Simulation summary

Within DFT-r2SCAN, Si-site Ga (GaSi) (site 4 of 7) in ordered Ge0.125Si0.875 [P21/m] (1-in-28 replacement) is found to have a lattice constant a of 6.684 Å, a lattice constant b of 3.875 Å, a lattice constant c of 12.86 Å, a mean distance from the doped site to its 4 nearest neighbours of 2.392 Å and a change in volume per atom of 0.438 %.

Within DFT-r2SCAN, half-Heusler LiMgAs is found to have a lattice constant a of 6.157 Å. Measurements on it find a = 6.181 Å (MgAgAs type).

Within DFT-PBE, LiAuCu [Imma] is found to have a lattice constant a of 4.919 Å, a lattice constant b of 5.511 Å and a lattice constant c of 7.257 Å.

O-site F (FO) (4-fold site) in Sc2O3 [C2/m] (1-in-18 replacement) was studied in DFT-r2SCAN, where its lattice constant a equals 11.87 Å, its lattice constant b equals 3.146 Å, its lattice constant c equals 6.787 Å, its mean distance from the doped site to its 4 nearest neighbours equals 2.243 Å and its change in volume per atom equals 0.422 %.

Within DFT-r2SCAN, In2AlN3 [P3m1] is found to have a lattice constant a of 3.381 Å and a lattice constant c of 8.387 Å.

WMoCuAl5 [P4/mmm] was studied in DFT-PBE, where its lattice constant a equals 3.787 Å and its lattice constant c equals 8.247 Å.

NbW3Te8 [Pm] was studied in r²SCAN+D3(BJ), where its lattice constant a equals 6.392 Å, its lattice constant b equals 3.528 Å and its lattice constant c equals 13.70 Å.

Within DFT-PBEsol, Hg5SSe2Te2 [Cm] is found to have a lattice constant a of 7.629 Å, a lattice constant b of 4.402 Å and a lattice constant c of 18.21 Å.